Simulation summary

## Hf(NMe2)4 adsorbed on bare GaP(110), coverage 0.80 per nm², intact
r2SCAN+rVV10 results
min. d(Hf–P), adsorbate Hf to surface P: 2.87 angstrom
min. d(N–Ga), adsorbate N to surface Ga: 2.02 angstrom
largest-magnitude change in Hf-N bond length on adsorption (signed): 0.315 angstrom
largest-magnitude change in C-N bond length on adsorption (signed): 0.043 angstrom
largest-magnitude change in C-H bond length on adsorption (signed): -0.012 angstrom